Calculated properties

RPBE//r2SCAN+rVV10 run on α-cristobalite SiO2(101) surface with 4.9 single silanol groups/nm², reaction O-WF5* + iPrOH → O-WF4(OiPr)* + HF (co-reactant's ligand exchange; following O-H* + WF6 → O-WF5* + HF; the grafted W is bonded to one O of the surface), 1.63 nm² surface cell (remark: r2SCAN+rVV10 missed its lab check on barriers) finished: E_act (adsorbed reactants → TS) = 1.46 eV, E(TS) − E(separated reactants) = 1.10 eV, ΔE‡_rev (adsorbed products → TS) = 1.01 eV
RPBE//r2SCAN+rVV10 run on H-terminated Ge(110) (one H per surface Ge atom), etch step (*Ge)(*GeH)2GeH + HBr(g) → (*GeH)2GeHBr + *GeH (HBr breaking the Ge-Ge back bond), 1.36 nm² supercell (remark: r2SCAN+rVV10 missed its lab check on barriers) finished: E_act (adsorbed reactants → TS) = 2.26 eV, ΔE‡ measured from the separated reactants = 2.30 eV, reverse barrier = 2.14 eV, effective barrier (largest energy rise from an earlier to a later state along the pathway) = 2.30 eV
r2SCAN+rVV10 run on bare Si(100), with buckled dimers (p(2×2)), reaction Si(OEt)4 → Si(OEt)3* + OEt* (dissociative adsorption), 1.18 nm² cell (remark: this method missed its lab check on barriers) finished: E_act (adsorbed reactants → TS) = 0.45 eV, E(TS) − E(separated reactants) = -1.23 eV, reverse barrier = 1.50 eV, effective barrier (largest climb from any state to a later one along the reaction path) = 0.45 eV